{"formula": "the gas-phase dissociative ionization e⁻ + CClBrI → CClBr + I⁺ + 2 e⁻", "xc": "B2GP-PLYP-D3(BJ)//ωB97X-D3(BJ)", "remark": "not checked against measurements", "thermochemical threshold at 0 K [eV]": 12.03}
{"formula": "ion-pair production in the gas phase (e + Pt(CO)2(NH3) → NH3⁺ + Pt(CO)2⁻ + e)", "xc": "PBE0-D3(BJ)//ωB97X-D3(BJ)", "remark": "not checked against measurements", "thermochemical threshold at 0 K [eV]": 9.47}
{"formula": "gas-phase ion-pair formation e⁻ + Y(MeCp)3 → Y(MeCp)2⁺ + MeCp⁻ + e⁻", "xc": "B2GP-PLYP-D3(BJ)//ωB97X-D3(BJ)", "remark": "not checked against measurements", "thermochemical threshold at 0 K [eV]": 7.13}
{"formula": "electron-attachment-induced fragmentation of vapor-phase TaI2 into TaI⁻ and neutral I", "xc": "PBE0-D3(BJ)//ωB97X-D3(BJ)", "remark": "not checked against measurements; includes a large, rough spin-orbit shift; a ground state's spin is unsure", "thermochemical threshold at 0 K [eV]": 2.36}
{"formula": "the gas-phase dissociative electron attachment e⁻ + NiOI → NiO⁻ + I", "xc": "CCSD(T)//ωB97X-D3(BJ)", "remark": "not checked against measurements; a ground state's spin is unsure", "thermochemical threshold at 0 K [eV]": 0.65}
{"formula": "gas-phase dissociative electron attachment e⁻ + VCl3(NHMe) → VCl3 + NHMe⁻", "xc": "r2SCAN-D4//ωB97X-D3(BJ)", "remark": "not checked against measurements", "thermochemical threshold at 0 K [eV]": 2.80}
{"formula": "the gas-phase dissociative electron attachment e⁻ + VOCl → VCl⁻ + O", "xc": "r2SCAN-D4//ωB97X-D3(BJ)", "remark": "not checked against measurements", "thermochemical threshold at 0 K [eV]": 5.60}
{"formula": "dissociative (e,2e) reaction of gas-phase CrOF2 leading to neutral CrF2 and the O⁺ ion", "xc": "PBE0-D3(BJ)//ωB97X-D3(BJ)", "remark": "not checked against measurements", "thermochemical threshold at 0 K [eV]": 18.45}
{"formula": "Mo(O)H⁺ + Cl + 2e⁻ channel in electron ionization of gaseous Mo(O)HCl", "xc": "r2SCAN-D4//ωB97X-D3(BJ)", "remark": "not checked against measurements", "thermochemical threshold at 0 K [eV]": 12.73}
{"formula": "gas-phase dissociative electron attachment e⁻ + InH2(iPr) → InH2 + iPr⁻", "xc": "B2GP-PLYP-D3(BJ)//ωB97X-D3(BJ)", "remark": "not checked against measurements", "thermochemical threshold at 0 K [eV]": 2.64}
{"formula": "the gas-phase dissociative electron attachment e⁻ + AlMe2(NEt2) → AlMe2 + NEt2⁻", "xc": "B2GP-PLYP-D3(BJ)//ωB97X-D3(BJ)", "remark": "not checked against measurements", "thermochemical threshold at 0 K [eV]": 3.37}
{"formula": "the gas-phase dissociative ionization e⁻ + AlCl(NMe2) → AlCl + NMe2⁺ + 2 e⁻", "xc": "ωB97M-V//ωB97X-D3(BJ)", "remark": "not checked against measurements; unsure, as CCSD(T) disagrees; a ground state's spin is unsure; the ion is taken intact, though it has a lower isomer", "thermochemical threshold at 0 K [eV]": 10.51}